Calculations on NbOs$_{3}$ [P6$_{3}$/mmc] with DFT-PBEsol yield a PBEsol (∂P/∂T)_V at 300 K of 7.09 MPa/K and a PBEsol magnitude of the mean linear thermal expansivity at T = 300 K of 6.8 10⁻⁶/K.

Calculations on NbB$_{2}$ (niobium diboride) [R$\bar{3}$m] with DFT-r2SCAN yield a volume of 9.9 Å³/atom.

Calculations on Pb2SnIF5 [Cm] with DFT-r2SCAN yield a static dielectric constant κ of 42.2.

Calculations on K$_{2}$RhGaH$_{6}$ [Fm$\bar{3}$m] with DFT-r2SCAN yield a mass per unit volume of 3.48 g/cm3, a formation energy ΔE$_{cp}$ relative to the most competing phases of 115 meV/atom and an atomization energy per atom of 2.64 eV per atom.

With DFT-HSE06, we obtain for Li$_{3}$MnCuAs$_{2}$ [Pnma] a theoretical minimum direct energy gap of 1.02 eV.

With DFT-r2SCAN, we obtain for Pt$_{3}$Ge [I4/mcm] a formation energy per atom of -0.31 eV per atom.

Calculations on Zr$_{2}$PTe$_{2}$ [P$\bar{3}$m1] with DFT-r2SCAN yield a transport spin polarization (negative if minority spins dominate) of 0.0 %, a minimum directional plasma frequency of 1.00 eV, a plasma frequency maximized over polarization directions of 4.27 eV, a ρ$_{0λ}$ of 23.9 10⁻¹⁶ Ω m², a product of bulk resistivity and mean free path along the most favourable axis of 16.4 10⁻¹⁶ Ω m² and a product of bulk resistivity and mean free path along the least favourable axis of 297.8 10⁻¹⁶ Ω m².

With DFT-r2SCAN, we obtain for ZrPCl [Pmmn] a net magnetic moment μ of 0.00 Bohr magnetons per atom.